{"formula": "HF₂⁻-induced splitting of InF₂(H₂O)-OIn(OH)₂(H₂O) (In₂O₃ model cluster) at its In–O bond under aqueous conditions", "case": "3 further explicit waters, etchant at 1 mol/L, a path on which the metal first binds the new group", "xc": "LC-ωPBE-D3(BJ)/SMD//B3LYP-D4", "remark": "this method missed its lab check; includes the metal's uptake of water; the metal may hold too few waters; forms with a further bridge, which can be much lower, were left out", "Gibbs energy of the fourth transition state relative to the separated reactants (In-O breaks, 25 °C) [kJ/mol]": -40.3, "Gibbs energy of the product complex relative to the separated reactants (25 °C) [kJ/mol]": -60.5}
{"formula": "H/Si(111) at a coverage of one H on every top-layer Si atom", "case": "etch step (*Si)3SiBr + H2O(g) → (*Si)2SiBr(OH) + *SiH (H2O breaking the Si-Si back bond), 1.15 nm² cell", "xc": "r2SCAN+rVV10", "remark": "its k-points omit Γ, so the gap may be too wide", "highest occupied level of the slab (before the step, relative to vacuum) [eV]": -5.25, "lowest unoccupied level of the slab (before the step, relative to vacuum) [eV]": -3.82, "highest occupied level of the slab (after the step, with any gaseous product gone, relative to vacuum) [eV]": -5.13, "lowest unoccupied level of the slab (after the step, with any gaseous product gone, relative to vacuum) [eV]": -3.64}
{"formula": "elementary step CHCCHCCHO* + * → CHCCHCCO* + H* on Rh(100)", "xc": "harmonic transition-state theory on r2SCAN+rVV10//rev-vdW-DF2", "remark": "the same calculation in rev-vdW-DF2 missed its lab check on barriers", "log10 of the forward rate constant in s⁻¹ (200 °C)": 4.3, "log10 of the forward rate constant in s⁻¹ (300 °C)": 6.0, "log10 of the forward rate constant in s⁻¹ (400 °C)": 7.2, "log10 of the backward rate constant in s⁻¹ (300 °C, per site at unit coverages)": 4.3}
{"formula": "otherwise H-terminated Ge(110)", "case": "band of the Ge-H stretch of GeH bonded to three Ge (one mode per cell) beside the reacting site before the step SiH4(g) → SiH3* + H* (at two bonded surface atoms (bare Ge and bare Ge)), 1.4 nm² cell", "xc": "r2SCAN+rVV10", "mean length of the stretching bonds [Å]": 1.550, "Cartesian force constant between the bond's two atoms (along the bond) [eV/Å²]": 14.3}
{"formula": "calcium- and hafnium-codoped wurtzite AlN, with 8.33% and 8.33% of cation sites occupied, respectively", "case": "(0001) film at -3% biaxial strain, one quasi-random Al40Ca4Hf4N48 cell, uniform polarization reversal through the layered hexagonal structure", "xc": "r2SCAN+rVV10", "volume per cation site (at the transition state) [Å³]": 20.56, "c/a ratio (at the transition state)": 1.583, "calculated band gap (at the transition state) [eV]": 2.87}
{"formula": "amorphous In-Zn oxide (In:Zn = 1:1)", "case": "O atom (bonded to 2 In and 2 Zn; 3.50 Å from the defect) at interstitial H (charge -1; as a hydroxyl; nearest metals Zn at 2.5 Å, Zn at 2.7 Å, In at 2.8 Å, In at 2.8 Å and In at 3.0 Å)", "xc": "LAK on r2SCAN geometries", "remark": "such values missed their lab check; a learned potential made the glass; it may ionize in a larger cell; metals trap two of the electrons, and in HSE06 such forms are almost never as stable as charge +1", "quadrupole coupling C_Q of ¹⁷O [MHz]": 3.86}
{"formula": "rearranged form of hydroxylated hexagonal La2O3(0001), with OH", "case": "recoil ejection of OH from the surface, kick along the outward normal to the group OH as a whole, which has 2 O-La bonds to the surface and whose O lies 0.76 Å below the highest atom, 1.20 nm² cell at 0 K, one trajectory after a recoil of 6.239 eV", "xc": "r2SCAN molecular dynamics", "gain in potential energy (at 6.49 fs) [eV]": 0.54, "gain in potential energy (at 13.42 fs) [eV]": 1.43, "gain in potential energy (at 19.66 fs) [eV]": 2.07, "gain in potential energy (at 27.79 fs) [eV]": 2.70, "gain in potential energy (at 36.62 fs) [eV]": 3.24, "gain in potential energy (at 45.62 fs) [eV]": 3.67}
{"formula": "SiHCl₃ adsorbed on H-terminated 4H-SiC(0001), with one H on each top Si atom", "case": "coverage 1.02 per nm², intact", "xc": "HSE06-D3//r2SCAN+rVV10", "remark": "not checked against measurements", "adsorption energy (negative if bound) [eV]": -0.42}
{"formula": "reaction Al(C₂H₅)₃Br* → Al(C₂H₅)₂Br* + C₂H₅* on Al-terminated D0₂₃-ZrAl₃(110)", "xc": "RPBE//rev-vdW-DF2", "remark": "this method puts whole depositions too far uphill", "reaction energy (each species adsorbed separately) [eV]": -0.40}
{"formula": "MoP", "sg": "P6̄m2", "case": "Cᵢ migration, at the highest saddle for diffusion in three dimensions, C next to 1 P and 1 Mo, host P displaced off the lattice sites", "xc": "DFT (r2SCAN)", "shortest C-P distance [Å]": 1.63, "shortest C-Mo distance [Å]": 1.89, "distance of C from the nearest ideal P site (a vacated one) [Å]": 0.81, "length of C's hop [Å]": 1.32}
{"formula": "o-HfO₂", "sg": "Pca2₁", "case": "Ti_{Hf}-Sc_{Hf} complex, charge 0, spin 1/2, about C1 symmetry, nucleus: Ti with 7 O at 1.98 to 2.28 Å, part of the defect, 2.03 Å from the atom with the most spin", "xc": "PBEsol on HSE06 geometries", "remark": "transition-metal guests' couplings missed their lab check; a lower, rearranged state exists; much of the isotropic part may be the PAW potential's error; the electron may be partly the host's own; the orbital term is left out, and may be large", "isotropic ⁴⁷Ti hyperfine coupling a [MHz]": 2.50}
{"formula": "β-Si₃N₄(0001) with 6.0 NH₂/nm² and 6.0 NH/nm²", "case": "band of the Si-N stretch of NH2 bonded to Si (mixed with the motion of the slab's own bonds; 6 modes per cell) at the reacting site before the step N-H* + HfBr4 → N-HfBr3* + HBr, 1.5 nm² cell", "xc": "r2SCAN+rVV10", "remark": "such values missed their lab check in r2SCAN+rVV10", "harmonic wavenumber (intensity-weighted mean) [cm-1]": 836, "harmonic wavenumber with D in place of H [cm-1]": 793}
{"formula": "capacitor stack at 0 V (film: wurtzite Zn₀.₆₇Mg₀.₃₃O (0001), both electrodes: B-terminated ZrB₂ (0001))", "case": "8 cation planes thick, ordered alloy with zigzag chains of the rarer cation, AlB2-type ZrB2 strained to fit the film, abrupt single-domain model", "xc": "LDA on r2SCAN+rVV10 geometries", "remark": "the same calculation in HSE06 missed its lab check; carriers spilled into the film in r2SCAN+rVV10, so barriers and fields reflect a pinned band edge, not the interface", "electron barrier (interface that the polarization points away from) [eV]": -1.14, "electron barrier (interface that the polarization points toward) [eV]": 0.78, "hole barrier (interface that the polarization points away from) [eV]": 2.77, "hole barrier (interface that the polarization points toward) [eV]": 0.85}
{"formula": "Mg at the [11̄00](112̄2) STGB in hcp Ru (tilt axis [11̄00], boundary plane (112̄2))", "case": "one solute atom per 0.95 nm²", "xc": "RPBE", "remark": "only its sign in r2SCAN was checked against measurements", "Rice-Wang change in the work of separation per solute atom (negative if embrittling) (solute at its most stable site on either fracture surface) [eV]": -1.44}
{"formula": "the reaction CH2* + O* → CH* + OH* on Ir(100)", "xc": "RPBE//rev-vdW-DF2", "remark": "not checked against measurements", "reaction energy (each species adsorbed separately) [eV]": -0.79}
{"formula": "MgO", "sg": "Fm-3m", "case": "N on O's site next to N on O's site, charge +3, C2v symmetry, local vibrational mode: the highest of 2, mainly a stretch of N-N", "xc": "RPBE at r2SCAN's lattice", "remark": "its lab check passed, but had no case like this", "harmonic wavenumber [cm-1]": 1747}
{"formula": "CoSi2", "sg": "Fm-3m", "case": "interstitial F, having pushed one Co off its site", "xc": "DFT (r2SCAN)", "distance from the F defect atom to the nearest Co site of the perfect lattice [Å]": 0.93}
{"formula": "C adatom on Mo(110) precovered with 6.2 Br atoms per nm²", "case": "1.12 nm² cell", "xc": "optB88-vdW//rev-vdW-DF2", "remark": "the same calculation in rev-vdW-DF2 missed its lab check on clean surfaces", "formation energy (against CH4(g) and H2(g)) [eV]": 1.04, "change in adsorption energy from the clean surface (positive if weaker) [eV]": 0.12}
{"formula": "a free-standing (0001) film of 6 cation layers cut from wurtzite (P63mc) ZnO", "case": "2×2 cell, with 1 × (OH⁻ added on the positive face and H⁺ added on the negative face) per 36 Å² cell", "xc": "LDA on r2SCAN+rVV10 geometries", "remark": "not checked against measurements; unsure, as the film's gap is nearly or fully closed in r2SCAN+rVV10; includes the effect of the field from its faces' net charge", "excess energy per surface area (mean of both faces, relative to the crystal and free H2O at 0 K) [J/m²]": 0.953, "energy relative to the bulk wurtzite (P63mc) phase and free H2O at 0 K [meV per cation]": 179.3}
{"formula": "atomic Cl adsorbed on Si-terminated tetragonal WSi2(112) precovered with 9.6 F per nm²", "case": "1.24 nm² cell", "xc": "rev-vdW-DF2", "remark": "this method missed its lab check on clean surfaces; the surface itself rearranges; the layer rearranges into a higher form than its reference, and a lower one may exist; may include a further rebuilding of the surface", "adsorption energy (negative if bound) [eV]": -3.36, "change in adsorption energy from the clean surface (positive if weaker) [eV]": 0.45}
{"formula": "fluorinated silica glass (SiOF) at 7 at.% F (simulated as Si₃₆F₈O₆₈)", "case": "reaction Si-O + H2S → Si-SH + H-O of one molecule with one Si-O bond, at one 1.62 Å bond picked for a low transition state, with the attacked Si bonded to 1 F and 3 O, and the leaving O to 2 Si at an angle of 122° to the bond", "xc": "rev-vdW-DF2 on r2SCAN+rVV10 geometries", "remark": "the same calculation in r2SCAN+rVV10 missed its lab check on reaction energies; the glass is a bond-switching model", "reaction energy (from the free gas and the empty glass, negative if favourable) [eV]": 0.58}
{"formula": "adatom of Se on free-standing puckered monolayer SnSe", "xc": "dielectric-dependent range-separated hybrid r2SCAN", "remark": "a charge is only barely stable; such values missed their lab check", "transition level above valence band (+2/0) [eV]": 0.13, "transition level below conduction band (+2/0) [eV]": 2.06, "transition level relative to the vacuum level (+2/0) [eV]": -4.96}
{"formula": "Si–N bond cleavage in SiF₃-NHSiH₃ (a silicon nitride cluster model) by HF₂⁻ with NH₄⁺ in aqueous solution", "case": "3 further explicit waters, etchant at 1 mol/L, its parts already together, associative path", "xc": "ωB97M-V/C-PCM//B3LYP-D4", "remark": "this method missed its lab check", "Gibbs energy of the fourth intermediate relative to the separated reactants (adduct, 25 °C) [kJ/mol]": -50.6, "Gibbs energy of the fifth transition state relative to the separated reactants (Si-N breaks, 25 °C) [kJ/mol]": -13.2}
{"formula": "AlH3(N(CH3)3) adsorbed on Al-terminated Al3Ta(110) precovered with 8.6 CH3O per nm²", "case": "1.4 nm² cell", "xc": "optB88-vdW//rev-vdW-DF2", "remark": "the same calculation in rev-vdW-DF2 missed its lab check on clean surfaces; an adsorbed state may be short-lived; it may split as it lands; the layer has a lower arrangement that the search missed; it binds differently on the clean surface", "change in adsorption energy from the clean surface (positive if weaker) [eV]": 1.05}
{"formula": "a shorted capacitor of wurtzite Al0.67Sc0.33N (0001) between Pt(111) electrodes", "case": "8 cation planes thick, ordered alloy with zigzag chains of the rarer cation, fcc Pt strained to fit the film, abrupt single-domain model, polarized from bottom to top, with one N vacancy in the layer of cation plane 5 from the bottom, one per 55 Å², neutral cell", "xc": "PBEsol on r2SCAN+rVV10 geometries", "remark": "not checked against measurements", "vacancy formation energy (relative to N2 at 0 K, uncorrected) [eV]": 3.58}
{"formula": "amorphous TeO2", "case": "reaction Te-O + NH3 → Te-NH2 + H-O of one molecule with one Te-O bond, at one 1.99 Å bond picked as typical, with the attacked Te bonded to 4 O, and the leaving O to 2 Te at an angle of 123° to the bond", "xc": "r2SCAN+rVV10", "remark": "barely checked against measurements; a learned potential made the glass; other bonds change too; probably about 0.2 eV too low, to judge by coupled cluster on molecules; includes the molecule's move from another atom, where it may react more easily; the attacked bond doesn't fully break", "activation barrier (from the molecule's lowest state beside the bond) [eV]": 1.58}
{"formula": "MgZn₃Se₄", "sg": "P4̄3m", "case": "point defect In_{Mg}, an ordered alloy", "xc": "DFT (r2SCAN)", "Bader charge of the In atom (defect charge +1) [e]": 1.17}
{"formula": "gas-phase CH₃OH activation by Pt(CH₃)₂(CO)₂ through oxidative addition to yield PtH(CH₃O)(CH₃)₂(CO)₂", "xc": "r2SCAN-D4//ωB97X-D3(BJ)", "remark": "the same calculation in ωB97M-V missed its lab check on transition metals' reaction enthalpies; the path may end in a higher isomer of the product", "reaction enthalpy at 298 K [kJ/mol]": 111.4}
{"formula": "amorphous InGaZnO_x (In/Ga/Zn molar ratio 3/1/2)", "case": "O atom (neighbours Ga at 1.88 Å (which has 5 O), Zn at 2.07 Å (5 O), In at 2.08 Å (5 O), Zn at 2.27 Å (5 O); 3.16 Å from the defect) at an O vacancy (charge +2; the missing O was bonded to 3 In; nearest metals In at 2.5 Å, In at 2.6 Å, In at 3.0 Å, Zn at 3.2 Å and Zn at 3.4 Å)", "xc": "LAK ΔSCF on r2SCAN geometries", "remark": "not checked against measurements; a learned potential made the glass; without the cell's charged background, about 0.2 eV higher per unit of positive charge", "core-level O 1s binding-energy shift (relative to its element's mean in the defect-free film) [eV]": 0.07}
{"formula": "MgZnO₂ (Pmc21) with 6.25% of the Mg sites occupied by Sn (1.3×10²¹ cm⁻³)", "case": "ordered alloy, periodic array of neutral dopants, at the undoped r2SCAN lattice, no spin-orbit coupling", "xc": "HSE06 on r2SCAN geometries", "remark": "not checked against measurements", "band velocity relative to the undoped band's (corrected for the array's band folding, conduction band, at the level that one electron per dopant would reach)": 0.82, "spectral weight kept by the unfolded band (conduction band, at the level that one electron per dopant would reach) [%]": 73, "share of the band on Sn (conduction band, at the level that one electron per dopant would reach) [%]": 7.2, "share of the band on the replaced atom before doping (conduction band, at the level that one electron per dopant would reach) [%]": 0.6}
{"formula": "Ga-substituted Pbca Hf₀.₅Zr₀.₅O₂ (antipolar orthorhombic), Ga/(all cations) = 12.5%, compensating O vacancy site fraction = 3.12%", "case": "clamped to the polar phase's (111) plane at +2% biaxial strain, in its own lowest orientation, one quasi-random Hf14Zr14Ga4O62 cell", "xc": "DFT-LDA", "remark": "not checked against measurements", "shortest edge of the pseudocubic cell [Å]": 4.987, "middle edge of the pseudocubic cell [Å]": 5.044, "longest edge of the pseudocubic cell [Å]": 5.221}
{"formula": "ZrSiO4", "sg": "I41/amd", "case": "P on Si's site next to Y on Zr's site, charge +1, spin 1/2, about Cs symmetry, nucleus: O with 1 Si at 1.63 Å and 2 Zr at 2.15 to 2.27 Å, 2.72 Å from the atom with the most spin, mean of 2 alike", "xc": "r2SCAN on HSE06 geometries", "remark": "in a test radical the isotropic part was over 25% off the all-electron value", "isotropic ¹⁷O hyperfine coupling a [MHz]": -6.44, "axial ¹⁷O hyperfine coupling b (A∥ = a + 2b) [MHz]": -8.35}